Calculated properties

crystal & case & functional & remark & ⁶⁷Zn quadrupole coupling constant (C_Q) [MHz] & asymmetry parameter of the nuclear quadrupole interaction \\
\hline
amorphous oxide with a metal composition of In:Ga:Zn = 1:3:6 & Zn atom (bonded to 4 O at 1.89 to 2.09 Å), quenched sample no. 7, free of defects & DFT-r2SCAN & such values missed their lab check; a learned potential made the glass; the sign means little, as η is near 1 & -26.5 & 0.99 \\
amorphous In-Ga-Zn oxide (In:Ga:Zn = 5:1:3) & Zn atom (bonded to 5 O at 2.00 to 2.17 Å), defect-free, quenched sample 6 & DFT-r2SCAN & such values missed their lab check; a learned potential made the glass & -11.3 & 0.81 \\